MnPtBe2 [Fm-3m], transition: Curie
functional: PBE linear response
Curie-Weiss temperature from linear response: 245 K

orthorhombic CsMnHfAsS$_{2}$ [Cmcm, No. 63], transition: Néel
functional: r2SCAN linear response
Curie-Weiss temperature from linear response: -625 K
energy width of the spin-wave dispersion from a linear-response (LR) calculation: 82 meV
magnon velocity from linear response: 47.8 km/s

monoclinic TiCl [C2/m, No. 12]
functional: r2SCAN linear response
Curie-Weiss temperature from linear response: -1391 K

tetragonal PdF$_{2}$, transition: Néel
functional: r2SCAN linear response
Curie-Weiss temperature from linear response: -413 K
energy width of the spin-wave dispersion from a linear-response (LR) calculation: 124 meV
magnon velocity from linear response: 47.6 km/s